{"formula": "In2BAs2Sb", "sg": "I-4m2", "xc": "r2SCAN", "E_form [eV per atom]": 0.1}
{"formula": "Ni2GeSi", "sg": "Pmm2, no. 25", "xc": "PBEsol", "E_form [eV per atom]": -0.4}
{"formula": "In2AlPAs2", "sg": "I-4m2, no. 119", "xc": "PBE", "E_form [eV per atom]": -0.3}
{"formula": "Tl3VSe4", "sg": "I-43m, no. 217", "xc": "PET-MAD-S 1.6 (machine-learned potential)", "E_form [eV per atom]": -0.7}